Simulation summary

| formula | space group | system | theory | minimum Sc–Sc nearest-neighbor distance [Å] | smallest separation between any scandium atom and its nearest aluminum neighbour [Å] | minimum Al–Al nearest-neighbor distance [Å] |
|---|---|---|---|---|---|---|
| Al3Sc (scandium trialuminide) | Pm-3m | randomly distributed Sc vacancies, 12.0 defects per 100 lattice sites, i.e. 48% of the Sc sublattice | PBEsol | 3.85 | 2.77 | 2.69 |
| Al2Sc | Fd-3m | randomly placed Sc vacancies, 5.9 per 100 lattice sites, or 18% of the Sc sites | PBEsol | 3.23 | 3.02 | 2.60 |